First-principles data

Compound & System & Method & Remark & Mean Bader charge per added bromine atom bonded to 3 Sr [e] & Mean Br-Sr bond distance for added Br coordinated to 3 Sr [Å] \\
\hline
SrO-terminated tetragonal SrTiO$_3$ (001), originally clean, after adsorbing 5.0 HBr per square nanometre & 1.21 nm² cell & r2SCAN+rVV10 & a rebuilt layer, which a real surface needn't reach & -0.80 & 3.050 \\